Simulation summary

crystal & case & theory & remark & lowest resonant phonon-scattering frequency (sharp or broad, from the scattering phase shifts) [THz] \\
\hline
3C-SiC & I$_\text{C}$ center, q = +1 & HSE06 (partly with r2SCAN force constants) + T-matrix & not checked against measurements; the defect's scattering is probably a little low; a charged defect's resonance can depend on the cell's size; from a small supercell, whose images affect the defect strongly & 3.4 \\